DFT results

Crystal, Symmetry, System, Theory, Remark, Result
ordered Hg0.2Zn0.8S0.6Se0.4, "Imm2, no. 44", "(010) surface plane, slab thickness = 7.9 Å", r²SCAN, -, valence band maximum below the vacuum level 5.92 eV
LiYPo2, "R-3m, no. 166", -, HSE, -, calculated bandgap energy 1.34 eV
ordered Cs0.2Rb0.8Br, "Immm, no. 71", "(010) surface plane, slab thickness = 10.4 Å", HSE, -, mean nearest-neighbor separation 3.489 Å; z_max − z_min of the slab's atomic positions 7.209 Å; minimum atomic pair distance r_min 3.436 Å
Sc3Zn8Al, "R3m, no. 160", "substitutional Sn impurity at the Al site (Sn_Al), on 1 of 4 sublattice sites", SG4, -, D(E) averaged from about 0.4 eV below to about 0.4 eV above EF 0.698 states/eV per atom
Pd2SbTe3, "P-3, no. 147", "substitutional Bi impurity at the Sb site (Bi_Sb), on 1 of 6 sublattice sites", MACE-MPA-0 (machine-learned potential), -, substitution energy E_sub -0.06 eV
In3P2Sb, Cm, "Cd substituting for In (site 6 of 6), 1 in 18", GGA-PBEsol, doubtful, substitution energy E_sub 0.43 eV
KFeAgF6, "C2, no. 5", -, r²SCAN, -, highest spin moment of any atom 4.068 μ_B
Hf2NbZr3GeSi2, "Amm2, no. 38", -, HSE, -, average volume per atom 19.0 A^3/atom
Sr2ZnSb2, "Cmc21, no. 36", "(100) surface plane, slab thickness = 6.9 Å", r²SCAN, -, mean nearest-neighbor separation 2.874 Å; z_max − z_min of the slab's atomic positions 5.045 Å; minimum atomic pair distance r_min 2.619 Å
CdZn2Te3, "Cmc21, no. 36", -, PET-OMat-S (machine-learned potential), without LO-TO splitting, highest Γ-point phonon frequency 168 cm^-1
Li2NbO3, "C2/m, no. 12", "(010) surface plane, slab thickness = 4.4 Å", r²SCAN, -, surface energy γ 1.90 J/m2
ordered In0.5Ga2Al0.5AsN2, "P1, no. 1", -, GGA-PBEsol, -, average volume per atom 14.8 A^3/atom
InAsO4, "Cmcm, no. 63", "neutral vacancy on the O sublattice (V_O) (3-fold site), 36-atom cell, μi = μi(pure element)", MACE-MPA-0 (machine-learned potential), -, E_form 2.92 eV
MgRh3Zn2O8, "R-3m, no. 166", "neutral vacancy on the Rh sublattice (V_Rh), 28-atom supercell", HSE, -, D(E) averaged from about 0.4 eV below to about 0.4 eV above EF 0.260 states/eV per atom
1T-HfSe2, "P-3m1, no. 164", "2D sheet, layer count 1", r2SCAN+D3(BJ), -, mean nearest-neighbor separation 2.666 Å; geometric thickness (center to center of the outermost atoms) 3.104 Å; length of lattice vector a 3.754 Å
WCoPt, "Imm2, no. 44", "(110) surface plane, slab thickness = 10.9 Å", GGA-PBEsol, -, D(E) averaged from about 0.2 eV below to about 0.2 eV above EF 0.936 states/eV per atom
AgCuHgGeTe4, "I-4, no. 82", "neutral antisite Te on the Ge sublattice (Te_Ge), 32-atom cell, μi = μi(pure element)", r2SCAN+SOC, doubtful: it includes the strain energy of another functional's geometry, E_form 1.44 eV
Zr4TaC4, I4/m, "(100) surface, 7.3 Å film", HISS, -, E_vac − EF 3.25 eV
CaLa2Ru, "C2/m, no. 12", "(100) surface plane, slab thickness = 18.8 Å", r2SCAN+SOC, -, E_vac − EF 2.70 eV
Mg3Au2Zn, P4/mmm, -, r²SCAN, -, D(E) averaged from about 0.4 eV below to about 0.4 eV above EF 0.271 states/eV per atom
Sc2SbS, "Pmmn, no. 59", -, vdW-DF3-opt2, -, D(E) averaged from about 0.4 eV below to about 0.4 eV above EF 0.505 states/eV per atom
ordered Sn0.5Ge0.5Se2, -, "substitutional Sb impurity at the Sn site (Sb_Sn) in a sheet, with 16.7% antimony", r²SCAN, -, D(E) averaged from about 0.4 eV below to about 0.4 eV above EF 0.169 states/eV per atom
ZrPt12In3, "P4/mmm, no. 123", "substitutional Al impurity at the In site (Al_In) (site 2 of 2), on 1 of 6 sublattice sites", SOGGA, -, D(E) averaged from about 0.4 eV below to about 0.4 eV above EF 0.557 states/eV per atom
MgAuCu2, "P4/mmm, no. 123", "neutral vacancy on the Cu sublattice (V_Cu), 32-atom cell, μi = μi(pure element)", r²SCAN, -, E_form 0.46 eV